Crystal  Case  Theory  Remark  Shortest Si–Si bond length [angstrom]  Length of the longest silicon–silicon bond [angstrom]  Length of the Si-N bond to the adsorbed species [angstrom]
Si(100)-(2×1), with one OH and one H on each dimer, and every OH on the same side of the row  surface Si atom (bonded to 3 Si, and to N of the adsorbate; 2.8 Å below the adsorbate-free surface's top heavy atom) beside reacted NF3 (split into N (on Si) and 3 × F (on Si)), coverage 0.85 per nm²  r²SCAN+rVV10  other products may be lower  2.35  2.42  1.79